formula; symmetry; system; theory; remark; result
orthorhombic CNb3Si; Cmcm; B_C, 1 in 6; PBEsol; -; density of states within about 0.4 eV of the Fermi level 0.422 states/eV per atom
La2Ag3Cu2; C2/m; -; r²SCAN+SOC; -; density of states within about 0.4 eV of the Fermi level 0.593 states/eV per atom
tetragonal AuBa2Ca; P4/mmm; -; r²SCAN-L; -; density of states within about 0.4 eV of the Fermi level 1.050 states/eV per atom
tetragonal CaCu4Si3; P4/mmm; -; r²SCAN+D3(BJ); -; density of states within about 0.4 eV of the Fermi level 0.345 states/eV per atom
orthorhombic Al5Ru6W; Cmmm; -; MGGAC; -; density of states within about 0.4 eV of the Fermi level 0.463 states/eV per atom
Ba4O3; R-3m; K substituting for Ba (3-fold site), 1 in 16; r2SCAN; -; density of states within about 0.4 eV of the Fermi level 0.335 states/eV per atom
Mg3La3Au2In; P31m; Al substituting for Mg, 1 in 9; r²SCAN+SOC; -; density of states within about 0.4 eV of the Fermi level 0.648 states/eV per atom
trigonal LuPdSn; P31m; -; r²SCAN+SOC; -; density of states within about 0.4 eV of the Fermi level 0.364 states/eV per atom
body-centered cubic Ag; -; -; WC; -; density of states within about 0.4 eV of the Fermi level 0.276 states/eV per atom
cubic BiCu4Mg; F-43m; Sn_Bi, 12.5% Sn; LDA; -; density of states within about 0.4 eV of the Fermi level 0.287 states/eV per atom
Ca4AlSn3; C2/c; Na substituting for Ca, 1 in 16; HSE06; doubtful; density of states within about 0.4 eV of the Fermi level 0.172 states/eV per atom
hexagonal Ge3NZr5; P63/mcm; B_N, 1 in 4; PBEsol; -; density of states within about 0.4 eV of the Fermi level 0.489 states/eV per atom
hexagonal Mg3Pd2RuSn3; P-62m; Ga_Sn, 1 in 9; PBEsol; -; density of states within about 0.4 eV of the Fermi level 0.412 states/eV per atom
trigonal C2Hf3Te2Zr; P3m1; -; PBEsol; -; density of states within about 0.4 eV of the Fermi level 0.237 states/eV per atom
1T-NbS2; P-3m1; -; r²SCAN+SOC; -; density of states within about 0.4 eV of the Fermi level 0.518 states/eV per atom
triclinic CrP4Si4; P1; V_Si[0] (site 4 of 4), 36-atom cell; r2SCAN; -; "density of states within about 0.4 eV of the Fermi level 0.136 states/eV per atom; spin polarisation near the Fermi level -49.28 %; net spin moment of the cell 11.99 μB; largest spin moment on one atom 3.290 μB"